DFT results

r2SCAN+U run on Ni2Ge3O8 (space group C2/m) finished: Vzz(Ni) = 4.02 ×10²¹ V/m², asymmetry parameter η of the Ni EFG tensor = 0.12, unsigned quadrupole coupling constant (QCC) of Ni = 15.8 MHz, highest-frequency Ni NQR line = 7.90 MHz
DFT (r2SCAN) run on CdBeS2 (space group Pna21) finished: Vzz(Cd) = 2.42 ×10²¹ V/m², asymmetry parameter η of the Cd EFG tensor = 0.61, Vzz(Be) = 0.035 ×10²¹ V/m², asymmetry parameter η of the Be EFG tensor = 0.27, unsigned quadrupole coupling constant (QCC) of Be = 0.045 MHz, highest-frequency Be NQR line = 0.023 MHz
DFT (r2SCAN) run on Ag2ZnSiSe4 (space group I-4) finished: Vzz(Se) = 23.9 ×10²¹ V/m², asymmetry parameter η of the Se EFG tensor = 0.42
DFT (r2SCAN) run on NbVCo (space group Imma) finished: Vzz(Nb) = 1.18 ×10²¹ V/m², asymmetry parameter η of the Nb EFG tensor = 0.43, unsigned quadrupole coupling constant (QCC) of Nb = 9.15 MHz, highest-frequency Nb NQR line = 1.50 MHz, Vzz(V) = 0.80 ×10²¹ V/m², asymmetry parameter η of the V EFG tensor = 0.91
DFT (r2SCAN) run on RaZnOS (space group Cmcm) finished: Vzz(O) = 7.78 ×10²¹ V/m², asymmetry parameter η of the O EFG tensor = 0.08, unsigned quadrupole coupling constant (QCC) of O = 4.81 MHz, highest-frequency O NQR line = 1.44 MHz, Vzz(S) = 7.70 ×10²¹ V/m², asymmetry parameter η of the S EFG tensor = 0.92
DFT (r2SCAN) run on Pt5InSn (space group P4/mmm) finished: Vzz(In) = -1.23 ×10²¹ V/m², asymmetry parameter η of the In EFG tensor = 0.00, unsigned quadrupole coupling constant (QCC) of In = 23.0 MHz, highest-frequency In NQR line = 3.83 MHz, Vzz(Sn) = -6.07 ×10²¹ V/m², asymmetry parameter η of the Sn EFG tensor = 0.00
DFT (r2SCAN) run on C15 titanium diberyllide finished: Vzz(Ti) = 0.00 ×10²¹ V/m², Vzz(Be) = 0.19 ×10²¹ V/m², asymmetry parameter η of the Be EFG tensor = 0.00, unsigned quadrupole coupling constant (QCC) of Be = 0.245 MHz, highest-frequency Be NQR line = 0.123 MHz
DFT (r2SCAN) run on Nb6MoRu5 (space group Immm) finished: Vzz(Mo) = 0.68 ×10²¹ V/m², asymmetry parameter η of the Mo EFG tensor = 0.43, unsigned quadrupole coupling constant (QCC) of Mo = 0.364 MHz, highest-frequency Mo NQR line = 0.106 MHz